First-principles data

Pd4MgAl3 (Im-3m, cubic)
functional: r2SCAN
bulk modulus B0: 155 GPa

Ga3Al2NP4, thin (010)-oriented layer, thickness t ≈ 8 Å (ordered-cell indices), Sb substitution at the outermost P sites
functional: LDA
ionization potential: 5.0 eV